Calculated properties

## CsSnTaS5 [P-1]
r2SCAN+rVV10 results
field gradient Vzz (Cs): 5.27 ×10²¹ V/m²
field gradient's asymmetry (Cs): 0.40
quadrupole coupling size (Cs): 0.437 MHz
highest NQR line (Cs): 0.092 MHz
field gradient Vzz (Sn): 11.5 ×10²¹ V/m²
field gradient's asymmetry (Sn): 0.23